Simulation summary

With DD-r2SCAN, we obtain for Hf hopping between interstitial positions in c-boron arsenide (path: the lowest for long-range travel, charge 0) (remark: not checked against measurements) a migration barrier of 2.30 eV, a migration volume (positive if pressure raises the barrier) of 7.2 Å³, a slope of the migration barrier with tensile biaxial strain in the (001) plane (minimum over orientations) of -161 meV/%, a slope of the migration barrier with tensile biaxial strain in the (001) plane (maximum over orientations) of 19 meV/%, a slope of the migration barrier with tensile strain under uniaxial stress along [110] (minimum over orientations) of -180 meV/% and a slope of the migration barrier with tensile strain under uniaxial stress along [110] (maximum over orientations) of 49 meV/%.